Calculations on Br_O in corundum (Al2O3) (in the q = +1 charge state) with r2SCAN + T-matrix (remark: not checked against measurements; the defect's scattering is probably a little low; a charged defect's resonance can depend on the cell's size) yield a lowest resonant phonon-scattering frequency (sharp or broad, from the scattering phase shifts) of 4.1 THz. Calculations on Mn on C's site in 4H-SiC (P63mc) (4H polytype, quasi-cubic (k) C site, charge +1, 2 unpaired electrons, Mn relaxed off the site, like an interstitial beside a vacancy) with r2SCAN + T-matrix (remark: not checked against measurements; the defect's scattering is probably a little low; a charged defect's resonance can depend on the cell's size; leaves out scattering by the defect's spin or reorientation) yield a lowest resonant phonon-scattering frequency (sharp or broad, from the scattering phase shifts) of 4.9 THz.